Simulation summary

Formula, Case, Theory, Remark, Result
clean TiN(100) surface, "surface Ti atom (bonded to 5 N and H; 0.1 Å below the adsorbate-free surface's top heavy atom) beside intact adsorbed SiHMe3, areal coverage of 0.86 per square nanometer", RPBE ΔSCF on r2SCAN+rVV10 geometries, "its lab check passed, but had no case like this; its calibration, in a metal, may not carry over", Fermi-referenced Ti 2p3/2 XPS binding energy calibrated to a single measured peak 454.78 eV
"TiSi2(001) (Strukturbericht C54, clean surface)", "surface Ti atom (bonded to 8 Si, and to O of the adsorbate; 0.1 Å above the adsorbate-free surface's top heavy atom; one of 2 alike) beside reacted MoO2Cl2 (split into ClMoO2 (on Si and Ti) and Cl (on Ti)), areal coverage of 0.64 per square nanometer", RPBE ΔSCF on r2SCAN+rVV10 geometries, "its lab check passed, but had no case like this; the thin slab distorts; the surface is metastable, as it has a lower form; its calibration, in a metal, may not carry over; other products may be lower", Fermi-referenced Ti 2p3/2 XPS binding energy calibrated to a single measured peak 454.18 eV
monoclinic HfO2(010) between TiN(001) electrodes, Ti atom (bonded to 1 H at 1.85 Å and 5 N at 2.01 to 2.18 Å; bonded to the added H; in the electrode's outer plane) at interstitial H (1.7 Å into the monoclinic HfO2(010) from the electrode's outer plane) in a stack, r2SCAN ΔSCF, "atoms' shifts narrowly missed their lab check; one small model of the interface; the stack has a lower, rebuilt form; includes a wider rearrangement of the stack; atoms move off their sites", "XPS binding energy of Ti 2p3/2 with respect to the Fermi level, calibrated to a single experimental line 454.88 eV; Ti 2p XPS peak shift on the binding-energy scale, measured from the mean position inside the defect-free electrode -0.22 eV"
m-phase ZrO2(010) film between TiN(001) contacts, Ti atom (bonded to 5 N at 2.01 to 2.13 Å; in the electrode's outer plane) in a stack, r2SCAN ΔSCF, "atoms' shifts narrowly missed their lab check; one small model of the interface; the stack has a lower, rebuilt form; the stack's own moments are left out", "XPS binding energy of Ti 2p3/2 with respect to the Fermi level, calibrated to a single experimental line 455.09 eV; Ti 2p chemical shift from the mean binding energy in the electrode interior -0.04 eV"
Ti3AlC–monoclinic HfO2–Ti3AlC junction with all three layers (001)-oriented, "Ti atom (bonded to 1 C at 2.13 Å, 1 O at 2.41 Å and 4 Al at 2.76 to 3.10 Å; bonded to the added O; in the electrode's outer plane) at interstitial O (2.1 Å into the monoclinic HfO2(001) from the electrode's outer plane) in a stack", r2SCAN ΔSCF, atoms' shifts narrowly missed their lab check; one small model of the interface; includes a wider rearrangement of the stack; the stack's own moments are left out, "XPS binding energy of Ti 2p3/2 with respect to the Fermi level, calibrated to a single experimental line 454.39 eV; Ti 2p XPS peak shift on the binding-energy scale, measured from the mean position inside the defect-free electrode 0.22 eV"
TiN(111)/o-Hf0.5Zr0.5O2/TiN(111) heterostructure with extra O at an areal density of 5.6 nm⁻², Ti atom (bonded to 5 N at 2.05 to 2.16 Å and 1 O at 2.24 Å; bonded to the added O; 2.3 Å into the electrode from the electrode's outer plane that the polarization points towards) at O on N's site (1.1 Å into the electrode from the electrode's outer plane that the polarization points towards) in a stack, LAK ΔSCF on r2SCAN geometries, atoms' shifts narrowly missed their lab check; one small model of the interface; the oxide has a head-to-head domain wall, "XPS binding energy of Ti 2p3/2 with respect to the Fermi level, calibrated to a single experimental line 455.12 eV; Ti 2p XPS peak shift on the binding-energy scale, measured from the mean position inside the defect-free electrode 0.10 eV"
clean Ru(0001), "Ti atom (in I3Ti; bonded to 3 I, and to 3 Ru of the surface) of reacted TiI4 (split into I3Ti (on Ru) and I (on Ru)), areal coverage of 0.99 per square nanometer", r2SCAN ΔSCF on r2SCAN+rVV10 geometries, "its lab check passed, but had no case like this; its calibration, in a metal, may not carry over; other products may be lower; less sure for a transition metal in a compound", Fermi-referenced Ti 2p3/2 XPS binding energy calibrated to a single measured peak 454.11 eV
hydroxylated anatase TiO2(001) surface (4.7 terminal OH/nm²), "Ti atom (in Cl3Ti; bonded to 3 Cl, and to 2 O of the surface) of the adsorbed product of the step O-H* + TiCl4 → O-TiCl3* + HCl, areal coverage of 0.78 per square nanometer", HSE06 ΔSCF on r2SCAN+rVV10 geometries, "its lab check passed, but had no case like this; the real surface's full reconstruction is left out; its calibration, in a metal, may not carry over; the product may have lower forms; less sure, as electrons probably drifted into a level that the hole pulls down; less sure for a transition metal in a compound", "Ti 2p3/2 core ionization energy (relative to the vacuum level of the surface with no adsorbate, calibrated using one experimental peak) 463.52 eV"